Simulation summary

Crystal; Symmetry; Method; 365 nm extinction ratio as a wire-grid polarizer [dB]; 365 nm transmittance as a wire-grid polarizer [%]
InPtCa; Pnma; Meep, on r2SCAN; 21.5; 65
TiGeSi; Fdd2; Meep, on r2SCAN; 43.2; 62